1. gas-phase BCl2(CF3COCHCOCF3) → BCl2 + CF3COCHCOCF3, hfac: hexafluoroacetylacetonato: ωB97M-V//ωB97X-D3(BJ) (remark: not checked against measurements) BDE at 0 K 5.56 eV
2. gas-phase reaction SbCl3(C5H5N) → SbCl3 + C5H5N, py: pyridine: r2SCAN-D4//ωB97X-D3(BJ) (remark: not checked against measurements) BDE at 0 K 0.53 eV
3. gas-phase dissociation BMe2(CH2Ph) → BMe2 + CH2Ph: r2SCAN-D4//ωB97X-D3(BJ) (remark: not checked against measurements) BDE at 0 K 3.52 eV
4. gas-phase dissociation Co(NH2)(cod) → Co(cod) + NH2, cod: 1,5-cyclooctadiene: PBE0-D3(BJ)//ωB97X-D3(BJ) (remark: not checked against measurements) BDE at 0 K 3.21 eV